BEEF-vdW on rev-vdW-DF2 geometries gives an ordered monolayer of the phosphonic acid C4H11O3P (R-PO(OH)2 → RPO3H* + H*, R = butyl, H* on a surface anion) on bare (0001) surface of α-Al2O3 (Γ = 2.56 molecules nm⁻², 1/cell) (remark: not checked against measurements; protons moved, so the layer isn't quite the equation's product; includes a rearrangement of the surface) a monolayer formation energy per molecule from the uncoated substrate and the vapor (negative values favorable) of -4.25 eV.
optB88-vdW on rev-vdW-DF2 geometries gives an ordered monolayer of the amine C12H27N (R-NH2 → RNH2*, R = dodecyl) on bare monoclinic WO3(001) (3.69 molecules per nm², 2 per cell) (remark: not checked against measurements) a monolayer formation energy per molecule from the uncoated substrate and the vapor (negative values favorable) of -2.94 eV.
optB88-vdW on rev-vdW-DF2 geometries gives an ordered monolayer of the carboxylic acid C7H6O2 (R-COOH → RCOO* + ½ H2, R = phenyl) on pristine Cu(111) (Γ = 5.21 molecules nm⁻², 2/cell) (remark: not checked against measurements) a monolayer formation energy per molecule from the uncoated substrate and the vapor (negative values favorable) of -1.09 eV.
rev-vdW-DF2 gives an ordered monolayer of the carboxylic acid C5H10O2 (R-COOH → RCOO* + H*, R = butyl, H* on a surface anion) on pristine Cu2O(111) (Γ = 3.23 molecules nm⁻², 1/cell) (remark: not checked against measurements; a non-stoichiometric surface may be more stable; includes a rearrangement of the surface) a monolayer formation energy per molecule from the uncoated substrate and the vapor (negative values favorable) of -1.82 eV and an areal reaction energy ΔE/A (uncoated surface and gas as reference, ΔE < 0 favorable) of -5.9 eV/nm².
optB88-vdW on rev-vdW-DF2 geometries gives an ordered monolayer of the thiol C11H24OS (R-SH → RS* + H*, R = 11-hydroxyundecyl, H* on a surface anion) on clean anatase TiO2(101) surface (Γ = 5.17 molecules nm⁻², 2/cell) (remark: not checked against measurements; protons moved, so the layer isn't quite the equation's product) a monolayer formation energy per molecule from the uncoated substrate and the vapor (negative values favorable) of -2.20 eV.
rev-vdW-DF2 gives an ordered monolayer of the carboxylic acid C5H10O2 (R-COOH → RCOO* + ½ H2, R = butyl) on pristine Ru(0001) (Γ = 5.29 molecules nm⁻², 1/cell) (remark: not checked against measurements) a monolayer formation energy per molecule from the uncoated substrate and the vapor (negative values favorable) of -1.56 eV, an areal reaction energy ΔE/A (uncoated surface and gas as reference, ΔE < 0 favorable) of -8.3 eV/nm² and a bare-substrate work function of 5.34 eV.
r2SCAN+rVV10 on rev-vdW-DF2 geometries gives an ordered monolayer of the thiol C2H6S (R-SH → RS* + ½ H2, R = ethyl) on pristine Co(0001) (Γ = 3.81 molecules nm⁻², 1/cell) (remark: not checked against measurements) a monolayer formation energy per molecule from the uncoated substrate and the vapor (negative values favorable) of -1.82 eV and a bare-substrate work function of 5.12 eV.
optB88-vdW on rev-vdW-DF2 geometries gives an ordered monolayer of the carboxylic acid C13H10O2 (R-COOH → RCOO* + ½ H2, R = biphenyl-4-yl) on bare Mo(110) (4.09 molecules per nm², 2 per cell) (remark: not checked against measurements; a carboxylate has bent over, and binds through its carbon too) a monolayer formation energy per molecule from the uncoated substrate and the vapor (negative values favorable) of -3.18 eV.
optB88-vdW on rev-vdW-DF2 geometries predicts that an ordered monolayer of the amine C18H39N (R-NH2 → RNH2*, R = octadecyl) on pristine W(110) (Γ = 3.54 molecules nm⁻², 1/cell) (remark: not checked against measurements) has a monolayer formation energy per molecule from the uncoated substrate and the vapor (negative values favorable) of -3.30 eV.
BEEF-vdW on rev-vdW-DF2 geometries predicts that an ordered monolayer of the carboxylic acid C12H24O2 (R-COOH → RCOO* + H*, R = undecyl, H* on a surface anion) on (-111) face of bare monoclinic HfO2 (Γ = 2.29 molecules nm⁻², 1/cell) (remark: not checked against measurements) has a monolayer formation energy per molecule from the uncoated substrate and the vapor (negative values favorable) of -2.78 eV.
rev-vdW-DF2 predicts that an ordered monolayer of the thiol C18H38S (R-SH → RS* + H*, R = octadecyl, H* on a surface anion) on bare GaN(10-10) (2.43 molecules per nm², 2 per cell) (remark: not checked against measurements) has a monolayer formation energy per molecule from the uncoated substrate and the vapor (negative values favorable) of -4.10 eV and an areal reaction energy ΔE/A (uncoated surface and gas as reference, ΔE < 0 favorable) of -10.0 eV/nm².
BEEF-vdW on rev-vdW-DF2 geometries predicts that an ordered monolayer of the phosphonic acid C4H11O3P (R-PO(OH)2 → RPO3H* + ½ H2, R = butyl) on bare Ag(111) (3.97 molecules per nm², 2 per cell) (remark: not checked against measurements) has a monolayer formation energy per molecule from the uncoated substrate and the vapor (negative values favorable) of -1.01 eV and a bare-substrate work function of 4.67 eV.
optB88-vdW on rev-vdW-DF2 geometries gives an ordered monolayer of the thiol C12H26S (R-SH → RS* + ½ H2, R = dodecyl) on bare Ir(111) (3.93 molecules per nm², 1 per cell) (remark: not checked against measurements; a thicker slab probably binds a little more strongly) a monolayer formation energy per molecule from the uncoated substrate and the vapor (negative values favorable) of -3.03 eV.
optB88-vdW on rev-vdW-DF2 geometries predicts that an ordered monolayer of the silanetriol C12H25F3O3Si (O-H* + R-Si(OH)3 → O-Si(OH)2R* + H2O, R = 12,12,12-trifluorododecyl) on hydroxylated α-cristobalite SiO2(101) with 4.9 OH/nm² as single silanols (Γ = 2.45 molecules nm⁻², 1/cell) (remark: not checked against measurements; the silanes aren't cross-linked) has a monolayer formation energy per molecule from the uncoated substrate and the vapor (negative values favorable) of -2.13 eV.
r2SCAN+rVV10 on rev-vdW-DF2 geometries gives an ordered monolayer of the phosphonic acid C6H7O3P (R-PO(OH)2 → RPO3* + H2, R = phenyl) on bare TiN(100) (4.48 molecules per nm², 2 per cell) (remark: not checked against measurements) a monolayer formation energy per molecule from the uncoated substrate and the vapor (negative values favorable) of -3.36 eV and a bare-substrate work function of 2.78 eV.
r2SCAN+rVV10 on rev-vdW-DF2 geometries gives an ordered monolayer of the thiol C8H18S (R-SH → RS* + ½ H2, R = octyl) on pristine Ta(110) (Γ = 4.35 molecules nm⁻², 1/cell) (remark: not checked against measurements) a monolayer formation energy per molecule from the uncoated substrate and the vapor (negative values favorable) of -3.66 eV and a bare-substrate work function of 5.01 eV.
r2SCAN+rVV10 on rev-vdW-DF2 geometries predicts that an ordered monolayer of the alkyne C8H6 (Si-H* + R-C≡CH → Si-CH=CHR*, R = phenyl) on hydrogen-terminated silicon (100) 2×1 surface with one hydrogen atom on every dimer atom (Γ = 3.38 molecules nm⁻², 2/cell) (remark: not checked against measurements) has a monolayer formation energy per molecule from the uncoated substrate and the vapor (negative values favorable) of -2.54 eV.
rev-vdW-DF2 gives an ordered monolayer of the thiol C8H18S (R-SH → RS* + ½ H2, R = octyl) on pristine Rh(111) (Γ = 5.36 molecules nm⁻², 1/cell) (remark: not checked against measurements) a monolayer formation energy per molecule from the uncoated substrate and the vapor (negative values favorable) of -2.42 eV, an areal reaction energy ΔE/A (uncoated surface and gas as reference, ΔE < 0 favorable) of -13.0 eV/nm² and a bare-substrate work function of 5.46 eV.
optB88-vdW on rev-vdW-DF2 geometries predicts that an ordered monolayer of the thiol C11H24S (R-SH → RS* + ½ H2, R = undecyl) on pristine Au(111) (Γ = 3.92 molecules nm⁻², 2/cell) (remark: not checked against measurements; without the metal adatoms that real thiolates bind; without the herringbone reconstruction) has a monolayer formation energy per molecule from the uncoated substrate and the vapor (negative values favorable) of -1.73 eV.
BEEF-vdW on rev-vdW-DF2 geometries predicts that an ordered monolayer of the phosphonic acid C11H25O3P (R-PO(OH)2 → RPO3H* + H*, R = undecyl, H* on a surface anion) on (-111) face of bare monoclinic ZrO2 (Γ = 2.25 molecules nm⁻², 1/cell) (remark: not checked against measurements; protons moved, so the layer isn't quite the equation's product) has a monolayer formation energy per molecule from the uncoated substrate and the vapor (negative values favorable) of -3.40 eV.